Crystal & System & Method & Remark & Result \\
\hline
a-Si3N4 surface at coverages of 4.3 nm⁻² for NH2 and 4.3 nm⁻² for NH & etch step (*N)2SiF2 + HF(g) → (*N)SiF3 + *NH (HF breaking the Si-N back bond, with a neighbouring group of the surface as the proton's relay; once the site has reacted with 1 HF), at the Si that starts bonded to F at 1.59, F at 1.61, N at 1.73 and N at 1.75 Å, whose 1.73 Å bond breaks, 1.16 nm² cell & RPBE//r²SCAN+rVV10 & r2SCAN+rVV10 missed its lab check on barriers; a proton is already shared or passed in the adsorbed state; its edge-sharing tetrahedra may be unusually reactive; one patch of a glass that a learned potential made; one site of one small amorphous model; the surface is metastable, as it has a lower form & activation barrier relative to the adsorbed reactants 2.19 eV \\
(101) face of α-cristobalite (SiO2) bearing 4.9 single silanols (≡Si–OH) per square nanometre & reaction O-BF2* + H2O → O-BF(OH)* + HF (co-reactant's ligand exchange; following O-H* + BF3 → O-BF2* + HF; the grafted B is bonded to one O of the surface), 1.63 nm² cell & HSE06-D3(BJ)//r²SCAN+rVV10 & r2SCAN+rVV10 missed its lab check on barriers & energy barrier relative to the adsorbed reactants 0.81 eV; transition-state energy relative to the separated reactants -0.10 eV; reverse barrier from the adsorbed products 0.36 eV; overall ΔE‡ including the desorption step (greatest rise from any state to any that follows it) 0.94 eV \\